DFT results

compound  space group  system  theory  remark  result
S1 Se1 W1  -  ultrathin sheet  HSEsol  doubtful  E_vac − E_VBM 5.56 eV
Pb6 S1 Se5  C2/m, No. 12  -  PET-OMat-S (machine-learned potential)  -  formation enthalpy -0.56 eV/atom
Al3 Mo2  Fmmm, No. 69  -  SevenNet-l3i5 (machine-learned potential)  -  formation enthalpy -0.04 eV/atom
MgZnGe2O6  R3  -1.6% uniaxial strain along [11-20]  SevenNet-l3i5 (machine-learned potential)  -  V/N 10.2 Å³ per atom
O8 Pb1 Si1 Ti2  P3m1, No. 156  under 3 GPa pressure  PBEsol  -  electron effective mass 0.83 m₀
Al1 B3 N4  Imm2, No. 44  under 3 GPa pressure  r2SCAN+D3(BJ)  -  electron effective mass 0.63 m₀
Ge1 Pt2  P63/mmc, No. 194  -  SevenNet-l3i5 (machine-learned potential)  doubtful: it relaxed to a cell whose proportions differ from the given one's by over 8%  V/N 15.8 Å³ per atom
L12-ordered Cu3Ag  -  (001) biaxial strain, ε = +1%  PBEsol  -  lowest Γ-point phonon frequency excluding acoustic modes (imaginary reported as negative) 128.2 cm-1